{"formula": "MgHg3STe3", "sg": "Pm", "xc": "HSE06", "orientationally averaged effective hole mass (harmonic average) [m₀]": 0.295}
{"formula": "thortveitite-type scandium digermanate", "sg": "C2/m", "case": "vanadium incorporated on the germanium sublattice, 1 out of 6", "xc": "optB88-vdW", "calculated energy gap between occupied and unoccupied states [eV]": 0.143}
{"formula": "PdAu3Al", "sg": "C2/m", "xc": "r2SCAN+D3(BJ)-ATM", "calculated energy band gap [eV]": 0.00}
{"formula": "YPt4Ge", "case": "(001) film, about 14 Å thick (on the ordered crystal's own axes), with La for the outermost Y", "xc": "HSE06", "calculated energy band gap [eV]": 0.00}
{"formula": "Ti3Pt", "sg": "Pm-3n", "case": "Mo substituting for Pt, 1 in 8", "xc": "r2SCAN+SOC", "D(E) averaged from about 0.4 eV below to about 0.4 eV above EF [states/eV per atom]": 1.204}
{"formula": "RuNi6Cu", "sg": "P4/mmm", "case": "neutral Cu(Ru), simulation box of 32 atoms", "xc": "r2SCAN", "remark": "doubtful", "total spin moment per cell [μB]": 19.92}
{"formula": "SrLaPSe", "sg": "R3m", "case": "neutral V(P), simulation box of 28 atoms", "xc": "LDA", "remark": "doubtful", "highest spin magnetic moment among all atomic sites [μB]": 0.011}
{"formula": "Zr2TiN2(001) surface", "sg": "C2/m", "case": "film thickness 11.3 Å", "xc": "r2SCAN", "average nearest-neighbour interatomic distance [angstrom]": 2.065, "film thickness measured between the outermost atomic centers [angstrom]": 9.990, "shortest interatomic contact [angstrom]": 1.875}
{"formula": "Na3AsSe3", "sg": "R3c", "case": "Si(As), 1 out of 4", "xc": "PBE0", "calculated width of the largest electronic gap close to EF [eV]": 2.319, "calculated energy gap between occupied and unoccupied states [eV]": 2.319, "total spin moment per cell [μB]": 1, "highest spin magnetic moment among all atomic sites [μB]": 0.201}
{"formula": "IrRhNi2(100) surface", "sg": "I-4m2", "case": "film thickness 3.6 Å", "xc": "r2SCAN", "E_surf [J/m^2]": 2.65}
{"formula": "Bi2AsSe", "sg": "R-3m", "xc": "MACE-MPA-0 (machine-learned potential)", "remark": "doubtful: it relaxed to a cell whose proportions differ from the given one's by over 8%; without LO-TO splitting", "top zone-centre optical mode [cm-1]": 141}
{"formula": "Co8Cu", "sg": "I4/mmm", "case": "(001) surface, 5.2 Å film", "xc": "r2SCAN", "WF [eV]": 4.48}